First-principles data

| Crystal | Space group | Theory | Result |
|---|---|---|---|
| In3Ga5Sb8 | I-4m2 | PET-OMat-S (machine-learned potential) | enthalpy of formation -0.11 eV atom⁻¹ |
| Nb₂CdCl₆ | C2/m, No. 12 | sX-LDA | calculated VBM–CBM gap 0.00 eV |
| Ba2Zn3 | P-3m1 | LDA (VWN) | DOS within ~0.2 eV of E_F 0.855 states/eV per atom |
| YPt₃P | P4mm, No. 99 | r2SCAN | atomic volume 17.3 Å3/atom |